Computed values

hexagonal GaN, N$_{\mathrm{i}}$ center, charge +1, spin 1, about Cs symmetry, nucleus: Ga with 4 N at 1.92 to 1.95 Å, 4.56 Å from the atom with the most spin, mean of 2 alike | DD-PBE0 on HSE06 geometries | quadrupole coupling eQVzz/h of ⁶⁹Ga -7.10 MHz | net spin on the atom (in its Voronoi cell) 0.003 electrons